When N interstitial in a stack of amorphous HfO₂ between two TiN(111) electrodes with 5.2 more O per nm² (1.6 Å from the electrode's outer plane at interface 1, 8.6×10¹³ per cm²) is calculated with PBEsol (remark: one site in one model; the defect moves or rebonds away from this site; includes a wider rearrangement of the stack; not checked against measurements), the E_f at the electrode's EF (N₂ molecule reference) is -3.43 eV.